## amorphous InGaZnO$_4$, In atom (bonded to 5 O; 2.22 Å from the defect) at an O vacancy (charge +2; the missing O was bonded to 1 In and 3 Zn; nearest metals Zn at 2.0 Å, In at 2.2 Å, Zn at 2.4 Å, Zn at 2.7 Å and Zn at 3.3 Å)
r2SCAN meta-GGA results
remark: such values missed their lab check, which had only other elements; a learned potential made the glass; includes a lasting rearrangement of the glass
quadrupole coupling C_Q of ¹¹⁵In: 302 MHz
field-gradient asymmetry η: 0.29